compound, space group, case, theory, result
AgGaZn2, "R3m, rhombohedral", -, rMS-RPBEl, formation energy per atom -0.01 eV/atom
CoPtRuV, "Pmmm, orthorhombic", "neutral Pt antisite on the vanadium site, 32-atom cell", r²SCAN, mean outward displacement of first-shell atoms from the defect site 0.045 Å; largest displacement of a host atom 0.081 Å
FeIO6Rb, "P312, trigonal", "(11-20) slab, 5.0 Å film", HSE06, maximum site-projected spin moment 2.946 Bohr magnetons
Al2Cu9Sc, "C2/m, monoclinic", "neutral O in an interstitial position, 36-atom cell", r²SCAN, electronic density of states near the Fermi level (within about 0.4 eV) 0.373 states/eV per atom
InTi3, "Pm-3m, cubic", "(111) slab, 4.7 Å film", r2SCAN+SOC, computed band gap 0.00 eV
Y2Ge3N4O3, P-421m, -, r2SCAN+D3(BJ), average volume per atom 12.9 Å³/atom
AgAl3Au4Ca2, "P-4m2, tetragonal", "neutral O in an interstitial position, 30-atom cell, from the pure elements", r²SCAN, E_form -3.57 eV
Ag3GeSi2Y3, "P-62m, hexagonal", -, vdW-DF, electronic density of states near the Fermi level (within about 0.2 eV) 0.154 states/eV per atom